Crystal & Space group & System & Functional & Near-Fermi-level density of states (DOS, window half-width ≈ 0.4 eV) [states/eV per atom] \\
\hline
CaMg6Cu6 & P6/mmm & neutral Mg vacancy (12-fold site), 39-atom cell & PBEsol & 0.406 \\
B20 NiSi & P213 & Mg substituting for Ni, 1 in 16 & HSE12s & 0.279 \\
TaW2MoSe8 & P-6m2 & Mo_W⁰, 36-atom simulation cell & GFN1-xTB (tight binding) & 0.311 \\
ZrTiMoIr & F-43m & Ti_Ir⁰, 32-atom simulation cell & r²SCAN+SOC & 0.648 \\